formula & system & theory & remark & energy of reaction for ligand uptake [eV] \\
\hline
(011̄2) surface of GaF₃ with one extra GaF₃ unit & reaction GaBr2* + F* + SiBr4(g) → GaBr3* + SiFBr3(g) at the added Ga atom (originally bonded to 6 F), cell area 2.01 nm² & r²SCAN+rVV10 & not checked against measurements; a state may be metastable & -0.70 \\
ScF₃(100) at its fivefold site & reaction Sc* + N2H4(g) → Sc(N2H4)* at a top Sc atom (originally bonded to 5 F), cell area 1.62 nm² & HSE06-D3(BJ)//r²SCAN+rVV10 & not checked against measurements; includes a rearrangement of the surface & -1.94 \\
β-ZrF₄(100) with one added ZrF₄ unit & reaction Zr(CF3COO)3* + F* + CF3COOH(g) → Zr(CF3COO)4* + HF(g) at the added Zr atom (originally bonded to 6 F), cell area 1.54 nm² & ωB97M-V//r²SCAN+rVV10 & not checked against measurements; a state may be metastable & 0.16 \\
unmodified (1̄11) face of monoclinic-phase ZrO₂ & reaction Zr(SCH3)3* + CH3SH(g) → Zr(SCH3)4* + H* (on O) at a top Zr atom (originally bonded to 6 O), cell area 1.33 nm² & r²SCAN+rVV10 & not checked against measurements; a state may be metastable & -0.92 \\
α-AlF3(01-12) at its fivefold site & reaction Al(OiPr)* + F* + iPrOH(g) → Al(OiPr)2* + HF(g) at a top Al atom (originally bonded to 5 F), 1.92 nm² cell & ωB97M-V//r²SCAN+rVV10 & not checked against measurements; a state may be metastable & 0.91 \\
fluorinated anatase TiO2(101), with 10.3 F per nm² & reaction TiI* + F* + HI(g) → TiI2* + HF(g) at a top Ti atom (originally bonded to 4 O and 2 F), 1.16 nm² cell & rev-vdW-DF2//r²SCAN+rVV10 & not checked against measurements; a state may be metastable & 0.65 \\
HfF4(-111) & reaction Hf(CH3)3* + F* + CH4(g) → Hf(CH3)4* + HF(g) at a top Hf atom (originally bonded to 6 F), 1.78 nm² cell & RPBE//r²SCAN+rVV10 & not checked against measurements & 3.14 \\
adatom on Ni(111) & reaction Ni* + PF3(g) → Ni(PF3)* at the added Ni atom (originally bonded to 3 Ni), cell area 1.30 nm² & rev-vdW-DF2//r²SCAN+rVV10 & not checked against measurements; a state may be metastable & -1.37 \\
SnF₄(001) surface & reaction Sn(NMe2)3* + F* + Ga(NMe2)3(g) → Sn(NMe2)4* + GaF(NMe2)2(g) at a top Sn atom (originally bonded to 6 F), cell area 1.65 nm² & RPBE//r²SCAN+rVV10 & not checked against measurements; a state may be metastable & 0.27 \\
amorphous-state HfOF₂ & reaction Hf* + F* + HI(g) → HfI* + HF(g) at a top Hf atom (originally bonded to 6 F), cell area 1.39 nm² & HSE06-D3(BJ)//r²SCAN+rVV10 & not checked against measurements; one site of one small amorphous model & 0.26 \\
amorphous-state HfF₄ & reaction Hf(NMe2)2* + F* + Ga(NMe2)3(g) → Hf(NMe2)3* + GaF(NMe2)2(g) at a top Hf atom (originally bonded to 6 F), cell area 1.39 nm² & HSE06-D3(BJ)//r²SCAN+rVV10 & not checked against measurements; a state may be metastable; one site of one small amorphous model & 0.45 \\
clean In₂O₃(111) surface of the bixbyite phase & reaction InCl3(N2H4)* + N2H4(g) → InCl3(N2H4)2* at a top In atom (originally bonded to 5 O), cell area 1.78 nm² & ωB97M-V//r²SCAN+rVV10 & not checked against measurements; a state may be metastable & -1.54 \\